DFT results

AlBiLu2O6 (I4/m) by SevenNet-0 (machine-learned potential) -> average volume per atom 13 Å^3/atom
Pd2Co2SeSTe2 (P3m1) by GGA-PBE -> average volume per atom 18 Å^3/atom